DFT results

Compound & Symmetry & Theory & Remark & ΔE$_{mix}$ vs. P63/mmc PbS and P63/mmc PbSe [meV/atom] \\
\hline
hexagonal Pb$_{6}$SeS$_{5}$ & #189 & r2SCAN & doubtful: the cell and its end members may not have kept one structure & 3.207 \\